Simulation summary

transition-state theory on PBEsol with r2SCAN+rVV10's prefactor run on isolated Cu adatom on Cu(100) with 0.25 ML of Zr substituted into the surface layer (remark: not checked against measurements; the adatom is metastable, as it's lower once it enters or rearranges the surface; the adatom is partly embedded, or the surface buckles under it; the added element's arrangement is assumed; the prefactor is assumed, and may be tenfold off) finished: Γex per path for adatom exchange with a surface atom at 25 °C = 16000 s⁻¹, Γex per path for adatom exchange with a surface atom at 100 °C = 870000 s⁻¹, Γex per path for adatom exchange with a surface atom at 250 °C = 8.3e+07 s⁻¹, Γex per path for adatom exchange with a surface atom at 400 °C = 1e+09 s⁻¹
transition-state theory on PBEsol with r2SCAN+rVV10's prefactor run on lone Mo adatom on a double pseudomorphic Ag layer supported on Mo(110) (remark: not checked against measurements; the added element's arrangement is assumed; the prefactor is assumed, and may be tenfold off) finished: Γex per path for adatom exchange with a surface atom at 25 °C = 0.022 s⁻¹, Γex per path for adatom exchange with a surface atom at 100 °C = 14 s⁻¹, Γex per path for adatom exchange with a surface atom at 250 °C = 23000 s⁻¹, Γex per path for adatom exchange with a surface atom at 400 °C = 1.4e+06 s⁻¹